Calculated properties

r2SCAN run on ScZrRuAg (P4mm, tetragonal) finished: atomic volume = 18.6 Å3/atom
PBEsol run on InSnBr3 (R-3, rhombohedral) finished: lattice constant a = 7.728 angstrom, length of lattice vector c = 21.46 angstrom, ρ = 4.248 g/cm^3, average nearest-neighbor distance ⟨d_NN⟩ = 2.960 angstrom, shortest nearest-neighbor distance = 2.893 angstrom
r2SCAN run on Nb6C5N (P-31m), (10-10) surface, 9.2 Å film finished: average nearest-neighbor distance ⟨d_NN⟩ = 2.145 angstrom, film thickness measured between the outermost atomic centers = 7.587 angstrom, shortest nearest-neighbor distance = 2.028 angstrom
rev-vdW-DF2 run on ZrCuSi2(100) (P4/nmm, tetragonal), d_slab = 5.5 Å (remark: doubtful: it includes the strain energy of another functional's geometry) finished: surface formation energy = 2.14 J m⁻²
SevenNet-0 (machine-learned potential) run on MoRhP (Pnma, orthorhombic) finished: formation energy = -0.68 eV/atom
r2SCAN run on Hf3Zr3NbN8 (R-3m, rhombohedral), neutral Zr monovacancy, 30-atom simulation cell finished: mean radial displacement of the defect's first coordination shell (positive outward) = 0.112 angstrom, greatest distance moved by any host atom = 0.176 angstrom
r2SCAN+D4 run on Hg6ZnSe3Te4 (Cm), neutral Se-on-Hg antisite (site 5 of 6), 42-atom cell, from the pure elements finished: defect formation enthalpy ΔH_f = 1.36 eV
LDA run on MgScGa (P31m), Si substituting for Ga (next to 6 Mg and 3 Sc), 1 in 9 (remark: doubtful: it includes the strain energy of another functional's geometry) finished: substitutional energy = 0.27 eV
r2SCAN run on Mg3Y2LuIr2Au (Amm2, orthorhombic) finished: electronic density of states near the Fermi level (within about 0.4 eV) = 0.564 states/eV per atom, alloy formation enthalpy from the P-62m parent compounds Mg3Y3Ir2Au and Mg3Lu3Ir2Au = 0.468 meV per atom
r2SCAN run on Ti6TaIn5(010) (Cmmm, orthorhombic), d_slab = 19.7 Å finished: surface formation energy = 1.33 J m⁻²
r2SCAN run on Nb4AlC2P (P-6m2, hexagonal) finished: electronic density of states near the Fermi level (within about 0.4 eV) = 0.368 states/eV per atom
r2SCAN run on MoIr2Co (Amm2, orthorhombic), neutral Ir monovacancy (site 2 of 3), 32-atom simulation cell (remark: doubtful) finished: net μ_spin per cell = 10.16 Bohr magnetons
r2SCAN run on Sn2SiSeS3 (Cm) finished: effective mass of electrons = 0.57 m_e
Stillinger-Weber (force field) run on Zn8Se4Te3S (R3m) finished: atomic volume = 24.6 Å3/atom
PBEsol run on MgLu2Ni9 (R3m) finished: single-crystal elastic constant C13 = 99.72 GPa, single-crystal elastic constant C33 = 283.8 GPa, single-crystal elastic constant C44 = 67.79 GPa, largest normal-mode wavenumber at the simulation cell's Brillouin-zone center = 346.3 cm⁻¹, largest local magnetic moment (spin contribution) = 0.234 Bohr magnetons, Poisson's ratio ν_H in the Hill approximation = 0.305
DD-RSH-CAM run on Cs3K3TeS2Se3 (R3, rhombohedral) finished: calculated bandgap = 2.99 eV